{"formula": "KLiSnS2 (potassium lithium tin sulfide)", "sg": "C2/m", "xc": "PET-OMAD-S (machine-learned potential)", "volume [Å³ per atom]": 26.0}
{"formula": "Ba2CoGe (barium cobalt germanide)", "sg": "Cm", "xc": "DFT (r2SCAN)", "remark": "doubtful", "volume [Å³ per atom]": 37.0}
{"formula": "Zr2Co2FeNi", "sg": "C2/m", "xc": "hybrid DFT (HSE06)", "remark": "doubtful", "volume [Å³ per atom]": 14.9}
{"formula": "Ti-Rh-Al compound TiRh2Al3", "sg": "Pm", "xc": "DFT (LDA)", "volume [Å³ per atom]": 14.1}
{"formula": "PbSiGe4", "sg": "Cc", "xc": "DFT (r2SCAN)", "volume [Å³ per atom]": 24.8}
{"formula": "ordered BeGeP0.5As1.5", "sg": "C2", "xc": "PET-OMat-S (machine-learned potential)", "volume [Å³ per atom]": 19.6}
{"formula": "ordered Sr0.75Ca0.25NiC", "sg": "I-42m", "xc": "DFT-PBEsol", "volume [Å³ per atom]": 16.9}
{"formula": "In3Al2As5", "sg": "R3m", "case": "+3% uniaxial strain along [0001]", "xc": "r²SCAN50", "volume [Å³ per atom]": 25.8}